DFT results

HSE06+rVV10 on r²SCAN+rVV10 geometries run on one Li atom on suspended single-layer 1H-WS2 with one O substituting for S on the upper side (remark: not checked against measurements) finished: energy barrier for penetration through the sheet from above, measured from the landing site = 5.23 eV, Ea for penetration of the sheet from below, from the landing site = 4.84 eV
LAK on r²SCAN geometries run on amorphous In-Ga-Zn-O (In:Ga:Zn = 5:1:6), Zn atom (neighbours O at 1.99, 1.99, 2.07, 2.14 and 2.31 Å; H at 1.80 Å; nearest metal Zn at 2.50 Å; 1.8 Å from the defect) at interstitial H (charge 0; as H on metal; nearest metals Zn at 1.8 Å, Zn at 1.8 Å, Zn at 1.8 Å, In at 2.9 Å and Zn at 3.3 Å) (remark: a learned potential made the glass; the structure isn't a minimum in HSE06; the isotropic part lacks core polarization; this form is never the stable one in HSE06) finished: zinc-67 isotropic hyperfine constant = -27.1 MHz, ⁶⁷Zn hyperfine principal value (smallest in magnitude) = -19.2 MHz, intermediate-magnitude principal value of the ⁶⁷Zn hyperfine tensor = -24.5 MHz, ⁶⁷Zn hyperfine coupling Azz (largest-magnitude principal value) = -37.7 MHz
PW6B95-D3(BJ)//ωB97X-D3(BJ) run on reactant-side complex (gas-phase insertion, NbF5 + SiF2 → Nb(SiF3)F4), 2S+1 = 1 (remark: not checked against measurements) finished: relative enthalpy at 298 K (vs. separated reactants) = -50.5 kJ mol⁻¹
HSE06 on r²SCAN geometries run on amorphous InGaZnO4 of low density (5.53 g/cm³), Zn atom (bonded to 4 O and 1 H; to 4 O without the defect; 1.88 Å from the defect) at interstitial H (charge -1; as H on metal; nearest metals Zn at 1.7 Å, Zn at 1.9 Å, Zn at 2.1 Å, Ga at 2.7 Å and Zn at 2.7 Å) (remark: such values missed their lab check; a learned potential made the glass; usually not the lowest form at this charge) finished: zinc-67 quadrupolar coupling C_Q = -20.2 MHz